Computed values

crystal, symmetry, system, functional, remark, "g(E_F), electronic density of states per atom at the Fermi level [states/(eV atom)]"
RhSi, Pnma, "randomly placed Cl atoms on Si sites, 6.0 per 100 lattice sites, or 12% of the Si sites", r2SCAN on PBEsol geometries, "a cell changed shape, which a film might not allow", 0.29
tantalum disilicide, P6222, "isolated 1.09 nm thick (0001) slab, 5 atomic layers", RPBE on rescaled r2SCAN geometries, -, 0.834
RuAl, Pm-3m, "randomly placed Zr atoms on Al sites, 11.8 per 100 lattice sites, or 24% of the Al sites", r2SCAN on PBEsol geometries, -, 0.72
aluminum, Fm-3m, "tantalum atoms randomly occupying aluminum lattice sites, 5.8 per 100 lattice sites", r2SCAN on PBEsol geometries, -, 0.38